| Compound | Space group | System | Theory | Remark | Result |
|---|---|---|---|---|---|
| ordered Si0.5Sn0.5 | P-6m2 | - | TM | - | V/N 26.6 Å³ per atom |
| RbKCaH4 | I4mm | - | revTPSS | - | formation energy from the elements -0.41 eV/atom |
| PbMg4Se5 | Imm2 | - | DFT-PBEsol | - | Voigt–Reuss–Hill shear modulus 6.32 GPa; Young's modulus E in the Hill approximation 18.07 GPa; Poisson's ratio from the Hill-averaged bulk and shear moduli 0.429; longitudinal wave speed cL in a polycrystal 3.526 km/s; vt (polycrystal) 1.240 km/s |
| LaCuPdAu | Pmmm | - | DFT-PBEsol | - | lowest zone-center optical phonon frequency (negative if imaginary) -30.10 cm⁻¹ |
| CrWPt8Pd2 | Fmmm | - | DFT-PBEsol | - | density of states within about 0.4 eV of the Fermi energy 1.062 states/eV per atom; spin polarisation of the electronic states near the Fermi level 11.63 %; Voigt–Reuss–Hill shear modulus 104.3 GPa; Young's modulus E in the Hill approximation 277.1 GPa; maximum zone-centre vibrational frequency of the computational cell 220.0 cm⁻¹; largest atomic spin magnetic moment 1.714 μ_B |
| Cr2FeAl | Pmmm | -1.2% biaxial strain in the (001) plane | optB88-vdW+SOC | doubtful: the run may have ended in a false, metastable or unconverged electronic or spin state | density of states within about 0.2 eV of the Fermi energy 1.028 states/eV per atom; largest atomic spin magnetic moment 0.527 μ_B; maximum on-site orbital magnetic moment (absolute value) 0.014 μ_B |
| Sr6SSe3Te2 | C2/m | - | vdW-DF-C09 | - | calculated band gap 2.12 eV |
| ScMoB2 | Amm2 | - | SevenNet-l3i5 (machine-learned potential) | - | bulk modulus B0 159 GPa |